Computed values

According to DD-PBE0 on HSE06 geometries, the vacancy–hydrogen complex (Vac_{Zn}–Hᵢ) in IGZO (InGaZnO₄) (space group #10) (Ga and Zn ordered in rows, charge 0, spin 1/2, about C1 symmetry, nucleus: Zn with 4 O at 1.97 to 2.00 Å, 2.0 Å from the atom with the most spin) (remark: this charge is never the stable one; the isotropic part lacks core polarization) has an isotropic ⁶⁷Zn hyperfine coupling a of -16.0 MHz and an axial ⁶⁷Zn hyperfine coupling b (A∥ = a + 2b) of -0.93 MHz.
According to DD-PBE0 on HSE06 geometries, Cu on Zn's site in wurtzite ZnO (space group P63mc) (charge +1, spin 1, about C1 symmetry, nucleus: Zn with 4 O at 1.95 to 2.04 Å, 3.21 Å from the atom with the most spin, mean of 3 alike) (remark: the isotropic part lacks core polarization) has an isotropic ⁶⁷Zn hyperfine coupling a of -3.33 MHz and an axial ⁶⁷Zn hyperfine coupling b (A∥ = a + 2b) of -0.38 MHz.